Simulation summary

[r²SCAN] Na3Li4Cu2Br11 in P-1: cell volume per atom = 26 A^3/atom